| compound | symmetry | system | method | result |
|---|---|---|---|---|
| KH₄F₅ | I4₁/a | conduction-band electrons | HSE06 + spin-orbit coupling | Seebeck coefficient (1e+18 cm⁻³ doping, 300 K) -434 μV/K; Seebeck coefficient (1e+19 cm⁻³ doping, 300 K) -241 μV/K; Seebeck coefficient (1e+20 cm⁻³ doping, 300 K) -85 μV/K |
| YCuMgTe₃ | P2₁/m | hole carriers | HSE06 + spin-orbit coupling | Seebeck coefficient (1e+18 cm⁻³ doping, 300 K) 407 μV/K; Seebeck coefficient (1e+19 cm⁻³ doping, 300 K) 218 μV/K; Seebeck coefficient (1e+20 cm⁻³ doping, 300 K) 82 μV/K; Seebeck coefficient (1e+21 cm⁻³ doping, 300 K) 12 μV/K |